Crystal, Symmetry, Functional, States at the Fermi level [per eV per atom]
RbYbHfF7, "Cmcm, no. 63", r2SCAN, 0.096